DD-PBE0 run on interstitial hydrogen in amorphous indium silicon oxide (In:Si = 5:1), avg. over sites (remark: a learned potential made the glass; not checked against measurements; leaves out levels buried in the valence band, so may be too shallow; some of its traps are shallow in r2SCAN, and may ionise in a larger cell) finished: occupied defect-level position referred to E_CBM (Kohn-Sham), q = -1, as a hydroxyl beside two trapped electrons = -1.48 eV
DD-PBE0 run on interstitial hydrogen in amorphous indium tin oxide (In:Sn = 9:1), avg. over sites (remark: a learned potential made the glass; not checked against measurements; leaves out levels buried in the valence band, so may be too shallow; some of its traps are shallow in r2SCAN, and may ionise in a larger cell) finished: occupied defect-level position referred to E_CBM (Kohn-Sham), q = -1, as a hydroxyl beside two trapped electrons = -0.97 eV